1. polar orthorhombic HfO2 (Pca21, No. 29), N–vacancy defect pair (NO–VO), ground-state configuration in each charge state: hybrid DFT (HSE06) (remark: the supercell may bias an open shell's anisotropy; not checked against measurements) lowest eigenvalue of the elastic dipole tensor in charge state 0 (positive for lattice expansion) -3.5 eV, intermediate eigenvalue of the elastic dipole tensor in charge state 0 (positive for lattice expansion) 0.9 eV, P1 in the 0 charge state (elastic dipole principal values ordered P1 ≥ P2 ≥ P3, positive for dilatation of the crystal) 4.6 eV
2. 4H-SiC, O–P defect pair (OC–PSi), ground-state configuration in each charge state: hybrid DFT (HSE06) (remark: the pair may not be bound; not checked against measurements) lowest principal value of the force dipole tensor at defect charge q = +3, Fermi level at the top of the valence band (positive when it dilates the crystal) -15.0 eV, middle of the three eigenvalues of the elastic dipole P, charge state q = +3, Fermi level pinned at the VBM, P > 0 for expansion -0.8 eV, highest elastic dipole principal value for the defect with charge +3, Fermi level at the top of the valence band (expansion positive) 10.0 eV